Calculated properties

compound  space group  system  theory  remark  result
Al$_6$RhIr$_5$  No. 65  -  GGA-PBEsol  -  E$_f$ -0.96 eV atom⁻¹
Fe2CoGe  F-43m  (110) surface, 4.0 Å film  HSE  doubtful  workfunction 4.47 eV